Calculated properties

* As1 C3 Hf3 Zr1 in #47: r²SCAN average DOS within approximately ±0.2 eV of the Fermi level 0.206 states/eV per atom
* PtPdTi2Ge4 in Pm: PW91 average DOS within approximately ±0.2 eV of the Fermi level 0.480 states/eV per atom
* C2 Hf1 Ti1 in #12, +2.4% (100) biaxial strain: GGA-PBEsol average DOS within approximately ±0.2 eV of the Fermi level 0.152 states/eV per atom, energy difference ΔE with respect to the unstrained lattice 19.97 meV/atom, mean in-plane normal stress in the tension-positive convention 11.71 GPa
* Ag4 Pt1 in #229: GGA-PBE average DOS within approximately ±0.2 eV of the Fermi level 0.261 states/eV per atom
* Co1 Ge2 Si2 Zr1 in #160: WC average DOS within approximately ±0.2 eV of the Fermi level 0.302 states/eV per atom
* Au5 Sn1 in #155, -0.8% (10-10) biaxial strain: r²SCAN average DOS within approximately ±0.2 eV of the Fermi level 0.269 states/eV per atom, mean in-plane normal stress in the tension-positive convention -0.861 GPa
* Mo1 Ni1 in #166, with the lattice vectors of MoCu: r²SCAN average DOS within approximately ±0.2 eV of the Fermi level 1.164 states/eV per atom, Fermi-surface average of vF 4.424 10⁵ m/s, spin polarisation near the Fermi level -13.90 %, maximum local spin moment 0.356 Bohr magnetons
* MnHg2Ga2 in Fmmm, on the lattice of MnHg2Sn2: GGA-PBEsol average DOS within approximately ±0.2 eV of the Fermi level 0.462 states/eV per atom, spin polarisation near the Fermi level -55.44 %, maximum local spin moment 1.781 Bohr magnetons
* C3 N1 Zr4 in #166, -1.5% (0001) biaxial strain: vdW-DF2 average DOS within approximately ±0.2 eV of the Fermi level 0.180 states/eV per atom, energy difference ΔE with respect to the unstrained lattice 8.884 meV/atom, mean in-plane normal stress in the tension-positive convention -7.105 GPa
* C2 Si2 Sn1 Ta1 in #44: r²SCAN average DOS within approximately ±0.2 eV of the Fermi level 0.375 states/eV per atom
* S2 Se2 Ta1 W1 in #156, -0.75% [11-20] uniaxial strain: PBE+D3(BJ) average DOS within approximately ±0.2 eV of the Fermi level 0.426 states/eV per atom, energy difference ΔE with respect to the unstrained lattice 0.725 meV/atom, stress along the uniaxial loading direction (positive for tension) -1.439 GPa
* N2 V1 Zr1 in #164: r²SCAN average DOS within approximately ±0.2 eV of the Fermi level 0.397 states/eV per atom, Fermi-surface average of vF 3.474 10⁵ m/s, spin polarisation near the Fermi level 52.61 %, maximum local spin moment 1.187 Bohr magnetons
* Mn3GaN in Pm-3m: r²SCAN average DOS within approximately ±0.2 eV of the Fermi level 0.632 states/eV per atom, spin polarisation near the Fermi level -36.95 %, maximum local spin moment 2.883 Bohr magnetons; vs experimental value: ordered moment = 2.34 μB (cubic, for Mn, 4.2 K)
* C1 Mn2 Re1 Sn1 in #123, +0.5% (001) biaxial strain: GGA-PBE average DOS within approximately ±0.2 eV of the Fermi level 0.589 states/eV per atom, spin polarisation near the Fermi level -22.61 %, maximum local spin moment 1.384 Bohr magnetons
* Ag3 Au1 in #65, +3% [001] uniaxial strain, lateral dimensions fixed: GGA-PBE average DOS within approximately ±0.2 eV of the Fermi level 0.286 states/eV per atom, stress along the uniaxial loading direction (positive for tension) 4.121 GPa
* C1 N1 Nb1 Ta1 in #25: r²SCAN average DOS within approximately ±0.2 eV of the Fermi level 0.524 states/eV per atom, Fermi-surface average of vF 3.834 10⁵ m/s
* Mo1 Ni1 Se6 Sr2 in #225: RPBE average DOS within approximately ±0.2 eV of the Fermi level 0.779 states/eV per atom, spin polarisation near the Fermi level 17.84 %, maximum local spin moment 1.097 Bohr magnetons
* TiSi2 in Fm-3m: rSCAN average DOS within approximately ±0.2 eV of the Fermi level 1.053 states/eV per atom, Fermi-surface average of vF 3.772 10⁵ m/s
* Ge3 Si1 Ti2 in #5, +1% [001] uniaxial strain: GGA-PBE average DOS within approximately ±0.2 eV of the Fermi level 0.376 states/eV per atom, energy difference ΔE with respect to the unstrained lattice 1.033 meV/atom, stress along the uniaxial loading direction (positive for tension) 2.413 GPa
* Mg1 S4 Zn3 in #221: DFT-LDA (remark: doubtful) average DOS within approximately ±0.2 eV of the Fermi level 0.105 states/eV per atom
* Be2 C2 Ta1 V1 in #187: GGA-PBEsol average DOS within approximately ±0.2 eV of the Fermi level 0.459 states/eV per atom
* Al2 Ba1 O6 Sn1 in #123, external pressure of 8 GPa: GGA-PBEsol (remark: doubtful) average DOS within approximately ±0.2 eV of the Fermi level 0.128 states/eV per atom
* Hf3 N4 Ti1 in #221: SCAN average DOS within approximately ±0.2 eV of the Fermi level 0.372 states/eV per atom
* Se4 Ta1 W1 in #187: DFT-LDA average DOS within approximately ±0.2 eV of the Fermi level 0.445 states/eV per atom